{"compound": "ordered Ge₀.₂₅Si₀.₇₅", "space_group": "R3m", "method": "PBEsol", "directionally averaged hole effective mass (harmonic mean) [mₑ]": 0.184, "VRH shear modulus G [GPa]": 59.51, "Young's modulus (Voigt–Reuss–Hill average) [GPa]": 145.5, "elastic constant C11 [GPa]": 174.6, "elastic constant C12 [GPa]": 48.72}